DFT results

With LDA, we obtain for the (10-10) surface of V2Mo3Cr4 [P-3m1] (3.6 Å film) a workfunction of 4.35 eV.

Calculations on the IrCa$_{4}$ (001) surface [I4$_{1}$/amd, No. 141] (thickness t = 4.0 Å) with HSE06 yield a workfunction of 2.59 eV.